Simulation summary

According to RPBE on r2SCAN geometries, one impact of a neutral 25 eV He atom on clean W(100) (incident along the normal, on a line that passes 1.65 Å from W at the top and 1.80 Å from W at the top, slab at 0 K, at the moment of the greatest force on the projectile) (remark: not checked against measurements; one trajectory, not a mean) has an E_pot relative to the resting slab plus the isolated projectile of 22.14 eV.